Relaxed structures from a DFT study of randomly placed interstitial C atoms in CoSi2 (Fm-3m); 5.8 per 100 lattice sites, begun on the site that a learned potential chose

They can include metastable forms, forms that only their symmetry keeps from distorting, and reference structures, such as a clean host or a free molecule. Many lattices were held, and may come from another functional. Learned potentials proposed many of the starting structures, and made any amorphous part.

A periodic cell (12 C, 69 Co and 138 Si atoms), relaxed in PBEsol with the lattice free:
219
Lattice="5.3816 -8.0891 8.1115 -10.8266 -8.0815 -2.6543 8.062 -7.9782 -10.6975" pbc="T T T"
Si -1.361 -14.682 -12.042
C 5.022 -10.478 -10.907
Co 0 -15.939 -10.668
Co -2.737 -13.378 -10.703
Co 2.619 -13.264 -10.582
Si -4.097 -14.725 -9.369
Si 4.052 -9.496 -9.432
Si 6.704 -9.165 -9.393
Si 1.201 -17.437 -9.295
Si -1.326 -17.235 -9.31
Si -1.403 -14.665 -9.342
Si 1.303 -14.729 -9.282
Si -1.387 -12.054 -9.332
Si 1.255 -12.026 -9.263
Si 4.065 -12.15 -9.227
Si 3.766 -14.672 -9.076
C 5.851 -12.628 -9.111
Si 7.296 -11.539 -9.019
Co -2.757 -16.038 -8.059
Co -5.505 -13.402 -8.051
Co -0.211 -18.81 -7.963
Co 2.673 -16.254 -7.963
Co -0.044 -13.41 -7.975
Co 9.351 -11.015 -7.966
Co -2.783 -10.729 -8.014
Co 2.765 -10.713 -7.99
Co 5.389 -8.16 -8.018
Co 5.253 -13.676 -7.569
C 7.508 -10.924 -7.289
Si -6.485 -11.791 -6.763
Si -1.411 -17.309 -6.686
Si 1.277 -14.814 -6.678
Si -4.027 -14.688 -6.667
Si -1.391 -14.735 -6.655
Si -1.403 -12.073 -6.682
Si 1.339 -12.108 -6.672
Si -4.075 -9.409 -6.677
Si -1.337 -9.435 -6.744
Si 1.334 -9.388 -6.678
Si 4.004 -6.707 -6.711
Si 1.242 -20.144 -6.648
Si 1.251 -17.493 -6.635
Si -4.023 -12.077 -6.65
Si 3.959 -12.083 -6.585
Si 4.028 -9.381 -6.567
Si 6.681 -9.391 -6.55
Si 3.828 -20.254 -6.539
Si 4.048 -17.495 -6.526
Si 3.916 -15 -6.447
Si 6.649 -14.898 -6.385
Si 6.525 -12.255 -6.381
Si 9.342 -12.353 -6.291
Si 6.817 -17.386 -6.217
Co -0.007 -10.777 -5.368
Co -2.696 -8.099 -5.389
Co 2.623 -18.832 -5.343
Co -0.052 -16.116 -5.31
Co 2.583 -13.532 -5.265
Co -2.727 -13.395 -5.268
Co -5.391 -10.685 -5.27
Co 2.612 -7.894 -5.289
Co 5.318 -10.681 -5.086
Co 7.955 -13.548 -5.025
Co 5.357 -16.168 -4.948
Si -1.517 -6.567 -4.269
Si 3.694 -12.046 -4.177
Co 2.885 -5.257 -4.19
Si 9.679 -14.718 -4.132
Si -1.382 -9.471 -4.129
Si 1.385 -9.456 -4.105
Si 4.293 -6.866 -4.094
Si 1.137 -6.643 -4.13
Si 1.282 -17.481 -3.991
Si -1.404 -17.398 -3.981
Si 9.492 -17.387 -3.973
Si -1.4 -14.77 -3.982
Si 1.199 -14.805 -3.953
Si 12.19 -14.714 -3.952
Si 1.216 -12.115 -3.96
Si -1.393 -12.045 -3.985
Si 6.763 -12.009 -4.018
Si -9.367 -9.454 -3.988
Si -4.072 -9.357 -3.962
Si 6.729 -9.193 -3.995
Si -4.114 -6.742 -3.995
Si 1.39 -22.819 -3.899
Si 1.361 -20.123 -3.931
Si 4.016 -20.123 -3.911
Si 6.702 -20.097 -3.857
Si 3.891 -17.551 -3.867
Si 3.819 -14.859 -3.881
Si -4.022 -14.756 -3.918
Si -6.674 -12.03 -3.912
Si -4.032 -12.03 -3.933
Si -6.763 -9.416 -3.91
Si 3.969 -9.299 -3.932
Si 9.462 -12.09 -3.826
Si 6.828 -17.454 -3.729
Si 6.342 -14.625 -3.736
C 0.127 -8.615 -2.95
Co 2.671 -10.724 -2.663
C 8.081 -9.86 -2.733
Co -2.721 -5.443 -2.69
Co -0.064 -18.756 -2.601
Co 5.368 -18.77 -2.552
C 8.261 -16.554 -2.594
Co -2.709 -16.189 -2.55
Co 8.24 -14.488 -2.559
Co 10.818 -13.482 -2.599
Co -5.371 -13.407 -2.594
Co 5.101 -11.699 -2.623
Co -2.687 -10.608 -2.57
Co -5.417 -8.044 -2.604
Co 5.413 -7.944 -2.608
Co 2.546 -16.187 -2.541
Co -0.1 -13.392 -2.528
Co -8.113 -10.8 -2.528
Co -0.264 -6.809 -2.461
C 5.055 -13.748 -2.404
Co 7.925 -11.631 -2.221
C 2.891 -5.161 -2.195
Si -1.065 -9.27 -1.675
Si -1.152 -4.345 -1.671
Si 1.389 -14.722 -1.455
Si -1.605 -14.705 -1.445
Si 1.415 -9.379 -1.387
Si 4.1 -9.356 -1.383
Si -4.26 -6.567 -1.351
Si 1.66 -6.529 -1.414
Si 1.469 -3.984 -1.399
Si -4.108 -14.789 -1.262
Si 6.509 -14.838 -1.255
Si -4.07 -12.077 -1.281
Si -1.453 -12 -1.336
Si 1.178 -11.954 -1.288
Si -4.243 -9.5 -1.335
Si -6.771 -9.38 -1.268
Si -9.343 -9.28 -1.314
Si 6.76 -9.31 -1.312
Si -6.775 -6.649 -1.284
Si 4.161 -6.589 -1.296
Si 1.286 -20.154 -1.249
Si 6.753 -17.554 -1.196
Si -1.371 -17.485 -1.217
Si 1.229 -17.488 -1.188
Si 3.935 -17.527 -1.249
Si 3.884 -14.831 -1.238
Si -6.795 -12.189 -1.246
Si -3.939 -3.998 -1.18
Si 9.717 -14.772 -1.054
Si 9.702 -12.183 -1.144
Si 3.644 -11.96 -1.053
Si 6.327 -12.455 -1.023
Si -1.815 -6.877 -1.017
Co -1.047 -2.642 -0.301
Co 0.02 -5.582 -0.195
Co 8.05 -13.468 -0.126
Co 5.34 -10.745 -0.052
Co 2.747 -8.009 -0.137
Co 5.362 -16.175 -0.001
Co -0.12 -10.458 0.034
Co -2.421 -8.952 -0.04
Co 0.053 -0.085 -0.009
Co -0.107 -14.415 0.137
Co -2.7 -13.428 0.131
Co 2.492 -13.436 0.067
Co -5.544 -10.828 0.068
C -0.051 -16.53 0.156
C -3.224 -7.21 0.154
Si -0.998 -12.252 1.024
Si 1.452 -4.365 1.017
Si 1.505 -9.385 1.249
Si 4.013 -14.815 1.317
Si -4.292 -12.204 1.294
Si 9.409 -12.097 1.348
Si -4.228 -9.475 1.262
Si 4.057 -9.358 1.293
Si 1.383 -6.801 1.269
Si 4.051 -6.715 1.345
Si -1.743 -6.424 1.297
Si -1.354 -17.435 1.417
Si -4.143 -14.878 1.392
Si 6.685 -14.772 1.35
Si -6.881 -12.186 1.403
Si 6.749 -12.068 1.357
Si 1.354 -11.988 1.439
Si 3.958 -12.022 1.382
Si 6.726 -9.444 1.361
Co -0.394 -8.211 1.473
Si 1.473 -14.753 1.62
Si -1.651 -14.679 1.706
Si -1.782 -10.032 1.726
Co 5.279 -13.368 2.581
Co -2.472 -12.185 2.627
Co -5.468 -13.535 2.712
Co -0.034 -13.424 2.726
Co 8.113 -10.793 2.722
Co 2.642 -10.643 2.71
Co 5.391 -8.086 2.662
Co 2.524 -5.464 2.734
Co -2.707 -16.229 2.764
C -2.449 -10.349 3.419
C -0.102 -8.145 3.406
Si 6.532 -11.967 3.914
Si 3.96 -12.044 3.996
Si 4.09 -9.41 3.974
Si 6.744 -9.41 4.041
Si 4.015 -6.752 3.981
Si -4.076 -14.887 4.084
Si 1.377 -12.105 4.114
Si 1.31 -9.448 4.104
Si 1.245 -6.86 4.079
Si -1.365 -14.867 4.165
Si -1.149 -12.174 4.362
Co 2.71 -8.1 5.326
Co -2.719 -13.47 5.366
Co 5.454 -10.798 5.438
Co 0.112 -10.807 5.545
Si 4.239 -9.157 6.421

A periodic cell (12 C, 69 Co and 138 Si atoms), relaxed in PBEsol with the lattice free:
219
Lattice="8.1616 8.1689 -5.4143 -10.7196 8.0203 -2.685 0.0268 8.0436 13.3877" pbc="T T T"
Si -1.389 14.609 -6.864
Si -3.981 14.676 -6.706
Si 1.618 11.932 -6.306
Co 4.165 11.24 -5.315
Co -2.648 13.376 -5.326
Co 0.098 10.775 -5.176
Si -4.232 12.131 -4.238
Si -1.37 14.778 -4.219
Si -3.993 9.344 -4.062
Si 4.054 9.311 -4.088
Si -1.012 12.291 -4.126
Si -1.308 9.421 -3.968
Si 1.474 9.388 -3.996
Si -6.734 12.006 -4.008
Si -3.868 14.845 -4.03
Si 6.916 9.242 -3.943
Si 1.503 12.239 -3.923
Si 1.76 14.75 -3.834
Co 0.151 16.278 -3.813
Si 4.41 12.597 -3.597
C -2.683 10.341 -2.77
Co 2.907 10.887 -2.784
Co -5.352 7.991 -2.685
Co 0.115 8.133 -2.67
Co 5.455 8.098 -2.676
Co -2.689 12.398 -2.737
Co -5.222 13.54 -2.722
Co 0.104 13.741 -2.701
Co -2.382 16.223 -2.725
Co 2.668 5.384 -2.625
Co -8.022 10.654 -2.622
Si -1.202 4.14 -1.571
Si -4.014 4.453 -1.576
Si 4.155 6.528 -1.567
Si 4.196 9.614 -1.566
Si -6.478 9.541 -1.476
Si -3.903 9.469 -1.453
Si -3.883 6.84 -1.414
Si -1.261 6.806 -1.406
Si 1.495 9.435 -1.406
Si -1.269 9.462 -1.416
Si -6.694 12.1 -1.409
Si 1.485 12.22 -1.396
Si -3.809 14.889 -1.411
Si -3.839 17.461 -1.359
Si 1.346 3.984 -1.329
Si 1.365 6.743 -1.319
Si -9.352 9.242 -1.349
Si 6.827 9.411 -1.335
Si -1.027 12.285 -1.279
Si -1.164 17.589 -1.34
Si 4.084 12.057 -1.162
Si -4.155 12.306 -1.15
Si -6.558 14.575 -1.181
Si 1.456 14.947 -1.216
Si -1.154 14.981 -1.213
Si -6.764 7.176 -0.898
C -2.163 2.794 -0.584
C -8.541 7.722 -0.41
Co 0.143 10.786 -0.181
C 2.376 8.116 -0.092
Co -2.596 8.179 -0.073
Co -5.252 10.801 -0.109
Co -2.553 13.484 -0.111
Co -5.279 16.094 -0.121
Co -2.6 18.919 -0.094
Co -0.017 5.367 0.031
Co 4.451 8.067 -0.047
Co 5.433 10.657 0.034
Co 2.801 13.48 -0.023
Co -5.274 5.484 0.064
Co 0.207 16.285 0.201
Si -1.379 3.587 0.882
Si -1.368 20.367 1.023
Si -1.444 17.488 1.148
Si 1.863 17.562 1.135
Si -1.185 6.925 1.174
Si 1.425 9.435 1.224
Si -1.191 9.507 1.221
Si -9.357 12.12 1.24
Si -4.035 17.501 1.228
Si 1.346 4.012 1.316
Si 1.407 6.77 1.268
Si -4.005 7.038 1.256
Si -3.933 9.52 1.258
Si -6.477 9.633 1.263
Si -6.669 12.118 1.289
Si -3.897 12.145 1.325
Si -1.219 12.117 1.264
Si 1.426 12.116 1.279
Si 6.76 12.142 1.301
Si -6.635 14.75 1.347
Si -3.991 14.746 1.299
Si -1.278 14.798 1.335
Si -9.6 9.646 1.39
Si 4.087 12.134 1.377
Si 1.421 14.769 1.417
Si 3.991 14.78 1.381
Si 4.145 9.58 1.521
Co -1.547 5.047 2.44
Co -2.775 16.189 2.542
Co -0.105 2.698 2.584
Co 2.687 5.41 2.598
C -3.215 6.048 2.638
Co 0.098 8.141 2.588
Co -8.028 10.685 2.602
Co 2.706 10.745 2.609
Co -2.541 10.753 2.559
Co 0.094 13.389 2.632
Co 5.431 13.571 2.622
Co 0.258 17.609 2.637
Co -2.523 21.472 2.591
Co -5.314 13.341 2.69
Co -5.508 8.229 2.77
Co 2.627 16.141 2.899
C 0.525 19.665 2.891
C -1.021 16.317 3.429
Si -1.799 18.023 3.541
C -2.284 19.787 3.747
Si -3.853 9.36 3.767
Si -1.305 6.867 3.91
Si -1.242 9.427 3.915
Si -9.422 12.063 3.89
Si -0.723 20.678 3.911
Si 1.379 6.756 3.955
Si 1.418 9.413 3.979
Si 4.051 9.392 4.021
Si -1.229 12.05 3.958
Si 1.419 12.044 4.002
Si -6.771 12.137 3.958
Si -3.842 12.068 3.982
Si 4.072 12.088 3.96
Si 6.69 12.106 3.953
Si -6.669 14.744 3.985
Si -3.974 14.746 3.97
Si -6.687 17.4 3.974
Si -4.133 17.393 4.023
Si -4.102 20.079 3.993
Si -4.155 6.78 4.095
Si -6.787 9.516 4.148
Si -1.076 14.618 4.099
Si 1.43 14.608 4.081
Si 4.045 14.77 4.082
Si -1.378 3.779 4.205
Si 6.69 14.641 4.183
Si 1.695 17.681 4.28
Co -0.231 17.013 5.057
Co -0.062 5.376 5.216
Co 2.698 8.042 5.322
Co 5.373 10.767 5.306
Co -8.146 13.453 5.254
Co -2.542 13.472 5.283
Co -5.359 16.055 5.341
Co 5.455 16.193 5.339
Co -2.599 24.119 5.293
Co -2.741 8.073 5.364
Co 0.087 10.702 5.351
C -6.162 10.992 5.433
Co 2.803 13.333 5.355
C 0.248 15.243 5.53
Co -2.668 18.748 5.485
Co 2.932 19.072 5.472
Co -4.36 10.372 5.615
C -0.292 21.288 5.655
Si -1.502 6.467 6.425
Si -1.391 9.588 6.437
Si 1.298 6.744 6.587
Si -6.704 14.745 6.606
Si -9.429 14.79 6.566
Si -3.872 14.836 6.59
Si 1.382 9.357 6.69
Si 1.419 12.037 6.689
Si 4.039 12.027 6.729
Si -1.226 12.106 6.674
Si -6.832 12.238 6.727
Si -3.797 12.207 6.679
Si -1.221 14.7 6.703
Si 4.111 14.718 6.66
Si 6.729 14.762 6.708
Si -6.68 17.382 6.685
Si -4.008 17.394 6.682
Si 4.033 17.404 6.701
Si 1.362 17.513 6.746
Si -4.016 20.078 6.691
Si 1.516 14.581 6.773
Si -1.278 20.048 6.771
Si -1.327 17.587 6.863
Si -3.889 8.961 7.158
Co -5.191 13.469 7.849
C 0.39 8.023 7.942
Co -1.68 8.017 7.979
Co -2.643 10.631 8.024
Co 2.715 10.678 8.031
Co 5.427 13.41 8.032
Co -8.081 16.011 8.001
Co 2.723 16.045 7.966
Co -2.532 16.119 8.008
Co 0.094 13.356 8.061
Co -5.356 18.696 8.06
Si -6.538 14.777 9.219
Si -9.53 14.872 9.193
Si 1.391 9.353 9.301
Si -3.804 12.137 9.286
Si -1.232 12.053 9.304
Si -6.234 12.198 9.341
Si 4.064 14.729 9.323
Si -3.907 14.8 9.273
Si -1.159 14.832 9.331
Si -6.723 17.36 9.322
Si 4.038 12.046 9.362
Si 1.444 12.061 9.374
Si 1.391 14.744 9.369
Si -4.01 9.431 9.55
Si -1.367 9.508 9.577
Co 0.123 10.66 10.645
Co -2.51 13.527 10.595
Co -6.488 13.505 11.156
Si -1.284 9.319 12.062
Si 1.366 9.388 12.09

A periodic cell (12 C, 69 Co and 138 Si atoms), relaxed in PBEsol with the lattice free:
219
Lattice="10.8028 -2.6814 8.1521 2.649 13.3846 0.0617 -5.3201 2.7428 13.4991" pbc="T T T"
Si 1.387 6.767 1.348
Si 1.374 4.101 1.449
Si 1.354 9.432 1.384
Si 1.184 1.552 1.503
Si 4.177 12.167 1.607
Co 2.778 5.433 2.717
Co 3.033 1.504 2.816
Co -0.099 2.849 2.796
Co 2.713 10.827 2.778
C 2.934 -0.497 2.874
Si 3.833 3.902 3.802
Si 1.619 6.898 3.762
Si -1.369 1.392 4.12
Si 1.286 4.137 4.108
Si 6.428 6.438 4.054
Si 3.98 9.415 4.137
Si 1.356 9.499 4.068
Si 6.496 9.538 4.105
Si 1.298 12.106 4.119
Si 1.224 1.526 4.16
Si 4.022 6.804 4.153
Si 6.769 12.002 4.224
Si 4.097 12.071 4.163
Si 4.391 1.442 4.455
Co 0.122 6.819 5.225
Co 2.741 2.743 5.407
C 0.022 4.906 5.392
Co 2.74 13.413 5.414
Co 5.457 -0.115 5.488
Co 5.201 3.911 5.459
C 5.359 5.9 5.54
Co 2.553 8.07 5.477
Co -0.195 10.729 5.5
Co 5.365 10.677 5.558
C 8.084 8.029 5.91
Si -1.319 1.381 6.703
Si -1.315 4.109 6.713
Si 1.326 9.541 6.673
Si 1.373 12.077 6.695
Si 6.813 -1.368 6.829
Si 6.789 1.235 6.828
Si 4.067 1.272 6.844
Si 1.376 1.376 6.773
Si 6.974 3.802 6.815
Si 9.5 3.968 6.827
Si 1.269 4.061 6.75
Si 6.707 6.744 6.823
Si 9.386 6.698 6.789
Si 3.984 6.767 6.802
Si 3.963 9.386 6.844
Si 9.396 9.334 6.869
Si 6.753 9.355 6.855
Si 6.714 12.026 6.895
Si 4.022 12.051 6.856
Si 3.781 3.96 7.05
Si 9.539 1.478 7.095
Si 1.179 6.925 7.122
Si 9.511 -1.775 7.335
Co 8.043 5.34 8.035
Co 2.719 0.011 8.121
Co 5.401 2.693 8.053
Co -0.023 2.756 8.083
Co 2.593 5.442 8.103
Co 5.358 8.05 8.121
C 12.956 10.103 8.093
Co 0.066 13.294 8.101
Co 8.2 -0.047 8.152
Co 10.888 2.745 8.234
Co 10.695 7.958 8.162
Co 2.564 10.679 8.176
Co 8.092 10.679 8.174
Co -1.898 8.033 8.346
C 0.234 7.661 8.638
Si -1.124 1.321 9.299
Si 1.464 1.417 9.401
Si -1.449 4.07 9.419
Si 6.723 6.707 9.41
Si 9.372 6.666 9.438
Si 1.337 9.119 9.39
Si 1.776 12.377 9.394
Si 4.075 1.382 9.476
Si 6.791 1.381 9.455
Si 1.335 3.996 9.466
Si 4.02 4.042 9.495
Si 6.698 4.053 9.451
Si 9.437 4.076 9.464
Si 4.005 6.746 9.476
Si 4.038 9.38 9.522
Si 6.722 9.366 9.489
Si 9.45 9.382 9.523
Si 4.15 12.028 9.521
Si 9.4 12.048 9.538
Si 6.762 12.06 9.514
Si 9.424 1.468 9.578
Si 12.069 9.339 9.576
Co 0.219 11.011 9.63
Si -1.176 6.511 9.673
Si 1.425 6.545 9.735
Si -1.267 9.545 9.683
Si 9.334 -1.119 9.767
C 0.096 14.926 10.5
Co 5.439 0.059 10.758
Co 2.694 2.73 10.842
Co -3.189 3.277 10.817
Co 5.316 5.395 10.783
Co 8.076 8.066 10.838
Co 8.068 2.787 10.874
Co 0.019 5.182 10.947
Co 10.794 5.372 10.874
Co -2.495 8.134 10.903
Co 2.656 8.081 10.92
Co 5.419 10.711 10.855
Co 10.797 10.741 10.911
Co 2.865 13.51 10.911
C 0.118 10.92 11.56
Si 6.438 6.876 11.889
Si 9.713 6.896 11.913
Si -1.243 14.606 11.928
Si 1.212 14.66 12.019
Si 1.704 1.155 12.149
Si 4.153 1.362 12.147
Co 0.211 2.697 12.128
Si -1.617 4.058 12.115
Si 6.606 4.053 12.106
Si 9.151 4.287 12.089
Si 6.761 1.369 12.159
Si 4.086 4.061 12.203
Si 1.651 4.26 12.193
Si 4.105 9.391 12.222
Si 1.376 9.478 12.241
Si 6.795 9.472 12.205
Si 9.394 9.475 12.192
Si 4.145 12.038 12.222
Si 6.758 12.117 12.179
Si 9.46 12.164 12.189
Si 9.418 1.464 12.264
Si -1.231 6.666 12.296
Si 1.367 6.729 12.282
Si 4.016 6.761 12.259
Si -1.221 9.491 12.332
Si -1.266 12.132 12.31
Si 1.451 12.161 12.294
Si -3.749 6.875 12.425
Co -4.064 2.983 13.236
Co 8.073 7.109 13.218
C 7.694 5.103 13.338
Co 8.136 0.082 13.549
Co 5.407 2.697 13.52
Co 2.763 10.771 13.531
Co 8.127 10.883 13.513
Co 0.074 8.086 13.554
Co 5.523 8.084 13.648
Co -2.588 10.825 13.578
Co 5.466 13.391 13.65
Co 0.054 13.636 13.615
Co 2.75 5.421 13.653
Co -2.519 5.296 13.777
C 0.125 2.557 14.109
Si 9.158 4.366 14.581
Si -0.913 4.048 14.66
Si 6.799 1.388 14.818
Si 6.677 4.022 14.803
Si 6.821 6.496 14.823
Si 6.825 9.603 14.792
Si 9.46 9.621 14.796
Si 1.439 1.305 14.918
Si 4.174 1.328 14.862
Si 4.12 4.048 14.869
Si -1.215 6.786 14.902
Si 4.04 6.796 14.926
Si 1.395 9.443 14.86
Si 4.037 9.394 14.874
Si -1.227 9.497 14.879
Si 1.384 12.119 14.862
Si 4.102 12.055 14.9
Si 9.513 12.117 14.922
Si -1.273 12.202 14.932
Si 1.511 4.027 14.978
Si 1.395 6.774 14.953
Si 6.794 12.101 14.966
Si 1.428 14.715 15.063
Si 9.171 7.17 15.243
C 8.124 8.713 15.99
Co 8.198 2.901 16.07
Co 2.791 2.633 16.161
Co 5.459 5.507 16.197
Co 5.536 -0.015 16.274
Co 0.133 5.339 16.305
Co 6.133 8.088 16.329
Co 5.352 10.689 16.308
Co 0.112 10.787 16.278
Co 2.749 13.307 16.318
Co 2.636 8.135 16.355
Si 6.741 1.62 17.274
Si 4.09 1.273 17.42
Si 4.173 4.018 17.376
Si 9.187 9.435 17.391
Co 2.699 10.731 17.375
Si 6.913 4.168 17.516
Si 9.418 11.926 17.543
Si 1.443 1.356 17.585
Si 1.551 3.911 17.621
Si 1.637 6.505 17.574
Si 4.128 6.656 17.637
Si 4.211 9.168 17.567
Si 6.819 12.075 17.642
Si 4.302 12.25 17.607
Si 6.818 6.563 17.793
Si 6.661 9.572 17.842
C 5.532 2.889 18.055
Co 2.973 5.158 18.947
Co 5.431 8.043 18.98
Co 8.133 10.624 18.98
Co 5.493 13.43 19.056
Co 4.06 2.467 19.334
Si 6.279 2.133 19.823
Si 6.735 11.861 20.257
Si 6.867 6.806 20.379
Si 6.783 9.354 20.417
